DFT (LDA) gives hexagonal InVP2Br2 (P-6m2, hexagonal) a mean density of states in a window of roughly ±0.2 eV centred on EF of 0.573 states/eV per atom.

PET-OMAD-S (machine-learned potential) predicts that cubic AuAl (Pm-3m, cubic) has an E_f of -0.3 eV per atom. In the lab, AuAl (phase not stated) shows a formation enthalpy of -18.5 kcal/mol (298 K).